DFT results

the reactant complex of the gas-phase protolysis TaI5 + (CH3)3CNH2 → Ta((CH3)3CNH)I4 + HI, singlet by ωB97X-D3(BJ) -> scissile Ta–I bond distance 2.71 Å, Mayer bond order of the Ta–I bond broken in the reaction 1.14, scissile H–N bond distance 1.02 Å, Mayer bond order of the H–N bond broken in the reaction 0.95, tantalum–nitrogen distance for the bond that the reaction forms 2.38 Å, Mayer bond order of the Ta–N bond formed in the reaction 0.39